DFT results

compound & space group & system & method & remark & result \\
\hline
InGaZnO₄ with an amorphous structure & - & Zn atom (neighbours O at 1.99, 1.99 and 2.00 Å; H at 1.59 Å; nearest metal Zn at 2.69 Å; 1.59 Å from the defect) at an O vacancy holding two H (charge 0; as two H on metals; the missing O was bonded to 1 Ga and 3 Zn; nearest metals Zn at 1.7 Å, Zn at 1.9 Å, Zn at 2.5 Å, Ga at 3.1 Å and In at 3.4 Å) & DFT-r2SCAN & such values missed their lab check; a learned potential made the glass & quadrupole coupling C_Q of ⁶⁷Zn -19.5 MHz; field-gradient asymmetry η 0.29 \\
a free-standing (110) film of 7 cation layers cut from monoclinic (P21/c) Hf0.5Zr0.5O2 & - & Hf and Zr in alternate planes, bare & r2SCAN+rVV10 & not checked against measurements & mean bond length of O bound to 2 cations (at the face with the higher vacuum level) 2.01 Å; mean Bader charge of O bound to 2 cations (at the face with the higher vacuum level) -1.25 e; mean bond length of O bound to 3 cations (at the face with the higher vacuum level) 2.17 Å; mean Bader charge of O bound to 3 cations (at the face with the higher vacuum level) -1.34 e \\
β-phase Ga₂O₃(010) surface after hydroxylation, with areal densities of 5.8 nm⁻² for terminal OH and 5.8 nm⁻² for bridging OH & - & reaction O-H* + InCp → O-In* + CpH (first ligand exchange), 1.37 nm² supercell & r2SCAN+rVV10 & not checked against measurements & adsorption energy before reaction (negative if bound) -0.73 eV; reaction energy (from the separated reactants to the separated products) -0.53 eV; reaction energy (from the separated reactants to the separated products, at the best site found) -0.60 eV; reaction energy (from the separated reactants to the adsorbed products, before desorption) -0.99 eV; desorption energy of the gaseous product 0.46 eV \\
aluminum antimonide & - & substitutional zinc impurity at the aluminum site (Zn_Al), q = -1, defect density 1×10²⁰ cm⁻³, without phonon-carrier scattering & r2SCAN + T-matrix and Boltzmann transport & this method missed its lab check on dopants that give free carriers; the defect's scattering is probably a little low & mean phonon-defect scattering rate (0.5 THz) 0.011 ns⁻¹; mean phonon-defect scattering rate (1 THz) 0.33 ns⁻¹; mean phonon-defect scattering rate (1.5 THz) 13 ns⁻¹; mean phonon-defect scattering rate (2 THz) 34 ns⁻¹; mean phonon-defect scattering rate (3 THz) 22 ns⁻¹ \\
In₂O₃ with an amorphous structure & - & In atom (with a share of the trapped electrons; neighbours O at 2.09, 2.20 and 2.27 Å; nearest metal In at 3.09 Å; 1.62 Å from the defect) at an O vacancy (charge 0; the missing O was bonded to 4 In; nearest metals In at 1.6 Å, In at 2.1 Å, In at 2.1 Å and In at 2.7 Å) & LAK on r2SCAN geometries & such values missed their lab check, which had only other elements; a learned potential made the glass; it may ionize in a larger cell; the sign means little, as η is near 1 & quadrupole coupling C_Q of ¹¹⁵In -243 MHz; field-gradient asymmetry η 0.89 \\
slab of Si(110) whose top-layer atoms are each capped with one F & - & etch step (*Si)SiF3 → *SiF + SiF2(g) (SiF2 leaving; once the site has reacted with 2 F2), cell area 1.25 nm² & r2SCAN+rVV10 & may include the relief of strain in an etched pit & change in the cell's outward dipole (after the step, with any gaseous product gone, from the surface before the step) -0.01 e Å \\
gas-phase ion-pair formation e⁻ + SbEt2 → SbEt⁻ + C2H5⁺ + e⁻ & - & - & r2SCAN-D4//ωB97X-D3(BJ) & not checked against measurements & thermochemical threshold energy at 0 K 9.19 eV \\
dimolybdenum nitride & I4₁/amd, No. 141 & vacancy-mediated migration of silicon, Mo sublattice, paired with V_Mo, rich limits at the elemental references or the onset of spontaneous vacancy formation, other compounds not considered & DFT-r2SCAN & this method missed its lab check; the host's order may not be its lowest; the perfect host can distort, which makes this less sure; may not be converged with the cell's size; diffusion in real samples may be far faster & activation energy of diffusion with equilibrium vacancies (Mo-rich) 2.25 eV; activation energy of diffusion with equilibrium vacancies (N-rich) 2.23 eV \\